Q: What does SevenNet-l3i5 (machine-learned potential) give for Ag₄TaNb₃O₁₂ (silver tantalum niobium oxide) in Im3̄m?
A: The elastic-constant Debye temperature T_D is 471.3 K.

Task: estimate the r2SCAN result for the (100) facet of Sr-Au-In compound SrAuIn in Pnma (11.5 Å film).
Answer: mean NN distance 2.947 angstrom, z_max − z_min of the slab's atomic positions 11.13 angstrom and minimum distance between any two atoms 2.716 angstrom

Q: What does PET-MAD-S 1.6 (machine-learned potential) give for Zr substituting for Hf (14-fold site) in Hf3Ru4Al in R-3m (1 in 12)?
A: The substitution energy E_sub is 0.19 eV.

Task: estimate the r2SCAN+SOC result for a neutral missing Pd atom (10-fold site) in Ba-Pt-Pd compound BaPt₄Pd₈ in C2/m (26-atom cell).
Answer: density of states N(E) averaged over approximately E_F ± 0.4 eV 1.110 states/eV per atom